Zr3Ta3Sn4 [Amm2] was studied in PET-OMat-S (machine-learned potential), where its bulk modulus equals 127 GPa.
ordered In<sub>0.25</sub>Sc<sub>0.75</sub>N [Pmm2] (+3% equibiaxial strain in (001)) was studied in MACE-MPA-0+D3(BJ) (machine-learned potential), where its energy relative to the unstrained cell equals 15.34 meV/atom and its mean in-plane stress, positive in tension equals 5.790 GPa.
GeBiInTe4 [P2] was studied in PBE, where its density of states within about 0.4 eV of the Fermi level equals 0.223 states/eV per atom.
In experiments on WO3 (P21/c), the smallest direct gap is 3.5 eV (direct optical gap, photoelectrochemical). tetragonal WO<sub>3</sub> [P4/nmm] was studied in AM05, where its theoretical smallest direct gap equals 0.399 eV.
GaAl<sub>2</sub>As<sub>2</sub>Sb [P3m1] was studied in PBEsol, where its elastic constant C44 equals 30.76 GPa, its Poisson's ratio (Hill average) equals 0.266, its Vickers hardness (empirical estimate) equals 5.252 GPa, its longitudinal speed of sound in a polycrystal equals 4.974 km/s, its transverse speed of sound in a polycrystal equals 2.811 km/s and its elastic Debye temperature equals 318.9 K.
Experiment gives unstrained ZrSiO4 (zircon, I41/amd) a static permittivity of 12 (ceramic, approximate value). Within PBEsol, ZrSiO4 [F-43m] (on the lattice of TiSiO4) is found to have a static permittivity of 4.3.
vacancy-ordered double perovskite Cs2PdI6 (+2% strain applied along the [110] axis) was studied in PBE, where its lowest optical phonon at the zone centre (negative if imaginary) equals 15.56 cm⁻¹.
Within PBE, perovskite KZnF<sub>3</sub> [Pm-3m] (-1.5% uniaxial deformation along [001]) (remark: doubtful) is found to have a hole mass (harmonic mean over directions) of 1.145 m_e.